Relaxed structures from a DFT study of the gas-phase protolysis Hf(CH3O)4 + CH3SH → Hf(CH3O)3(CH3S) + CH3OH

They can include metastable forms and fragments. Learned potentials proposed many of the starting structures.

A free molecule (4 C, 12 H, 1 Hf, 3 O and 1 S atoms, singlet), relaxed in ωB97X-D3(BJ):
21
pbc="F F F"
Hf 0.292 -0.302 0.154
C -0.439 2.547 1.692
H -1.064 2.362 2.583
H 0.485 3.053 2.019
H -0.988 3.23 1.02
O -0.144 1.348 1.043
C 3.576 -0.679 0.039
H 3.941 -1.589 0.546
H 3.899 -0.717 -1.016
H 4.048 0.197 0.517
O 2.184 -0.601 0.128
C -0.924 -0.307 -2.934
H -1.411 0.651 -3.187
H -1.667 -1.115 -3.058
H -0.105 -0.479 -3.655
O -0.438 -0.284 -1.627
C -2.363 -1.407 1.128
H -3.011 -2.124 0.605
H -2.339 -0.487 0.516
H -2.814 -1.145 2.094
S -0.716 -2.15 1.394

The products' complex (5 C, 16 H, 1 Hf, 4 O and 1 S atoms, singlet), relaxed in ωB97X-D3(BJ):
27
pbc="F F F"
Hf 0.246 -0.177 0.073
C 3.246 0.805 0.092
H 2.847 1.782 0.423
H 3.789 0.965 -0.857
H 3.977 0.463 0.847
O 2.227 -0.145 -0.074
C 0.133 -3.304 -1.132
H 0.006 -2.964 -2.171
H 0.617 -4.292 -1.099
H -0.849 -3.361 -0.645
O 0.899 -2.356 -0.379
C -0.381 2.906 1.113
H 0.515 3.352 1.58
H -0.701 3.564 0.285
H -1.187 2.886 1.867
O -0.111 1.621 0.648
C -1.519 0.382 -2.556
H -1.04 0.458 -3.549
H -1.775 1.405 -2.222
H -2.462 -0.182 -2.677
O -0.674 -0.26 -1.647
C -2 -0.156 2.601
H -2.713 -0.652 3.276
H -2.573 0.367 1.822
H -1.429 0.583 3.178
S -0.898 -1.421 1.898
H 1.81 -2.271 -0.693
